Simulation summary

formula; space group; functional; result
MoNbAs3; C2/m; HSE; DOS near E_F (about ±0.2 eV) 0.327 states/eV per atom
palladium(II) selenide (PdSe); R-3m; LDA (VWN); "DOS near E_F (about ±0.2 eV) 0.556 states/eV per atom; mean carrier speed at the Fermi energy 6.483 10⁵ m/s"